DFT results

Ni monomer on Mo(100)
functional: r2SCAN+rVV10
remark: this method missed its lab check on barriers; the slab's magnetism may be an artefact
activation energy for adatom hopping along the easiest direction: 1.137 eV

a single Ga adatom on Ni(100)
functional: r2SCAN+rVV10
remark: this method missed its lab check on barriers
activation energy for adatom hopping along the easiest direction: 0.561 eV
exchange diffusion barrier with a surface atom: 1.120 eV

single platinum adatom on rhodium (111) subjected to 3% in-plane biaxial compression
functional: RPBE
remark: not checked against measurements
activation energy for adatom hopping along the easiest direction: 0.171 eV

Ni monomer on Ag(100)
functional: RPBE
remark: the same calculation in r2SCAN+rVV10 missed its lab check on barriers
activation energy for adatom hopping along the easiest direction: 0.757 eV
exchange diffusion barrier with a surface atom: 0.317 eV

one lead atom adsorbed on a 1T-phase SnS2 monolayer
functional: rev-vdW-DF2
remark: the same calculation in r2SCAN+rVV10 missed its lab check on barriers
activation energy for adatom hopping along the easiest direction: 0.297 eV

adsorbed Pt monomer on Cu(100) stretched biaxially by 3%
functional: PBEsol
remark: not checked against measurements
activation energy for adatom hopping along the easiest direction: 1.115 eV
exchange diffusion barrier with a surface atom: 0.491 eV

single gold adatom on tungsten (110) subjected to 3% in-plane biaxial compression
functional: PBEsol
remark: not checked against measurements
activation energy for adatom hopping along the easiest direction: 0.253 eV

one cobalt atom adsorbed on a 1T-phase PtS2 monolayer
functional: r2SCAN+rVV10
remark: this method missed its lab check on barriers; may depend on the cell and k-mesh; assumes that the spin changes freely along the path
activation energy for adatom hopping along the easiest direction: 0.211 eV

Hf/NiAl(110) (single adatom, bare surface)
functional: RPBE
remark: the same calculation in r2SCAN+rVV10 missed its lab check on barriers
activation energy for adatom hopping along the easiest direction: 0.574 eV
hopping diffusion barrier E_hop along the next-easiest direction after the easiest: 0.764 eV

lone cobalt adatom on otherwise adsorbate-free β-Si3N4(0001)
functional: HSE06//r2SCAN+rVV10
remark: the same calculation in r2SCAN+rVV10 missed its lab check on barriers; the adatom is metastable, as it's lower once it enters or rearranges the surface; assumes that the spin changes freely along the path; the surface is metastable, as it has a lower form
activation energy for adatom hopping along the easiest direction: 1.087 eV

a single O adatom on monolayer 1T-PtSe2
functional: HSE06//r2SCAN+rVV10
remark: the same calculation in r2SCAN+rVV10 missed its lab check on barriers
activation energy for adatom hopping along the easiest direction: 1.364 eV

a single Fe adatom on Ru(0001)
functional: r2SCAN+rVV10
remark: this method missed its lab check on barriers
activation energy for adatom hopping along the easiest direction: 0.248 eV

Co single adatom on one-layer WS2, 1.5% biaxial stretch
functional: HSE06//r2SCAN+rVV10
remark: the same calculation in r2SCAN+rVV10 missed its lab check on barriers
activation energy for adatom hopping along the easiest direction: 0.664 eV

adsorbed W monomer on Ir(111) stretched biaxially by 3%
functional: PBEsol
remark: not checked against measurements
activation energy for adatom hopping along the easiest direction: 0.702 eV

a single Na adatom on monolayer MoSe2
functional: rev-vdW-DF2
remark: the same calculation in r2SCAN+rVV10 missed its lab check on barriers
activation energy for adatom hopping along the easiest direction: 0.062 eV

a single W adatom on two layers of pseudomorphic Ag on Pt(111)
functional: PBEsol
remark: not checked against measurements; the added element's arrangement is assumed
activation energy for adatom hopping along the easiest direction: 0.026 eV

a single Ni adatom on Au(111) under 3% of biaxial tension
functional: r2SCAN+rVV10
remark: not checked against measurements; functionals disagree on its spin
activation energy for adatom hopping along the easiest direction: 0.113 eV
exchange diffusion barrier with a surface atom: 0.299 eV

isolated Co adatom on Al(111) whose top layer contains Ag at a fraction of 1/4
functional: RPBE
remark: not checked against measurements; the adatom is metastable, as it's lower once it enters or rearranges the surface; functionals disagree on its spin; the added element's arrangement is assumed
activation energy for adatom hopping along the easiest direction: 0.680 eV
exchange diffusion barrier with a surface atom: 0.404 eV

one Au adatom on hydroxyl-covered α-Al2O3(0001) with a bridging OH coverage of 15.3 per nm²
functional: rev-vdW-DF2
remark: the same calculation in r2SCAN+rVV10 missed its lab check on barriers
activation energy for adatom hopping along the easiest direction: 0.399 eV
hopping diffusion barrier E_hop along the next-easiest direction after the easiest: 0.515 eV

a single V adatom on Si(100)-(2×1), with one Cl on each dimer atom
functional: HSE06//r2SCAN+rVV10
remark: the same calculation in r2SCAN+rVV10 missed its lab check on barriers; the adatom is metastable, as it's lower once it enters or rearranges the surface; it may sink or react before it hops; may depend on the cell and k-mesh
activation energy for adatom hopping along the easiest direction: 1.063 eV

P/ZrN(100) (single adatom, bare surface)
functional: rev-vdW-DF2
remark: the same calculation in r2SCAN+rVV10 missed its lab check on barriers; the program warned about an electronic state
activation energy for adatom hopping along the easiest direction: 1.378 eV

a single Co adatom on bare GaAs(110)
functional: HSE06//r2SCAN+rVV10
remark: the same calculation in r2SCAN+rVV10 missed its lab check on barriers; the adatom is metastable, as it's lower once it enters or rearranges the surface; it may sink or react before it hops; it lies within the top layers, so is no ordinary adatom
activation energy for adatom hopping along the easiest direction: 0.384 eV

a single Pd adatom on bare α-quartz SiO2(0001), closed by siloxane bridges
functional: HSE06//r2SCAN+rVV10
remark: the same calculation in r2SCAN+rVV10 missed its lab check on barriers
activation energy for adatom hopping along the easiest direction: 0.036 eV

Rh monomer on Pd(111)
functional: r2SCAN+rVV10
remark: this method missed its lab check on barriers; the slab's magnetism may be an artefact
activation energy for adatom hopping along the easiest direction: 0.071 eV